First-principles data

1. interstitial O near the interface of SiO2 on 4H-SiC(11-20), 1.1 Å into the 4H-SiC from interface 2, bonded to 2 Si at charge 0, bonded to 2 Si at charge -2: HISS (remark: one site in one model; shallow levels aren't counted; its rebonding leaves an atom further out short of a bond; the defect moves or rebonds away from this site; its depth differs with its charge) q(EF = E_VBM), 4H-SiC 0.00 e, equilibrium charge state at EF = EC in 4H-SiC -2 e